Compound & Space group & System & Theory & Remark & Result \\
\hline
pyrochlore yttrium iridate & - & substitutional phosphorus impurity at the oxygen site (next to 2 Ir), 1 out of 28 & r²SCAN & - & density of states within about 0.4 eV of the Fermi level 0.409 states/eV per atom \\
Ti$_2$VIr & Fm$\bar{3}$m & - & GGA-PBEsol & - & density of states within about 0.4 eV of the Fermi level 1.089 states/eV per atom; spin polarisation near the Fermi level -31.95 %; largest spin moment on one atom 1.101 μB; magnetocrystalline anisotropy (positive for an easy axis) 0.000 meV/atom; magnetocrystalline anisotropy per volume (positive for an easy axis) 0.000 MJ/m³; orbital moment of the most magnetic element 0.005 μB \\
MgGaAlSe$_2$S$_2$ & C2 & - & DFT-LDA & - & volume 23 Å³ per atom \\
NbVO$_5$ & Pnma & - & HSE & doubtful: it includes the strain energy of another functional's geometry & energy of formation -2.7 eV per atom \\
In7PAsSb5 & P1 & neutral In vacancy (site 2 of 7), 28-atom cell, from the pure elements & GGA-PBEsol & - & defect formation energy 2.2 eV \\
AgSbS & Pnma & - & HSE & - & lattice constant a 12.54 Å; lattice constant b 4.238 Å; lattice constant c 6.199 Å; density 5.274 g/cm³; mean distance to the nearest neighbour 2.466 Å; shortest distance between two atoms 2.415 Å \\
Ba$_2$AgCu$_3$As$_4$ & P$\bar{4}$m2 & - & r²SCAN & - & density of states within about 0.4 eV of the Fermi level 0.367 states/eV per atom \\
Sr$_2$AuZn$_4$Al$_3$ & P$\bar{4}$m2 & neutral strontium vacancy, 40-atom supercell, referenced to the pure elements & WC & doubtful: it includes the strain energy of another functional's geometry & defect formation energy 3.4 eV \\